## YRh3C [Pm-3m]
r²SCAN results
volume: 14.3 Å³/atom

## Gd₃CuO₆ [Ia3̄]
r2SCAN+U results
energy of formation: -2.84 eV/atom

## Sr₃Y₄O₉ [R32]
r²SCAN results
energy of formation: -3.46 eV/atom

## Ba₃Ge₂N₂ [P2₁/m]
r2SCAN+rVV10 results
plasma frequency along b: 3.32 eV
plasma frequency along c: 0.50 eV
highest plasma frequency of any direction: 3.32 eV

## Cs4FeGa3S8 [P1]
r²SCAN results
energy of formation: -1.19 eV/atom

## YZnSn [P63/mmc], (10-12) surface
r2SCAN+rVV10 results
surface energy: 1.44 J/m2

## Mg2CoGa3 [Cmcm]
r²SCAN results
bulk modulus: 82 GPa

## SrMg₅O₆ [C2/m]
HSE results
calculated band gap: 5.65 eV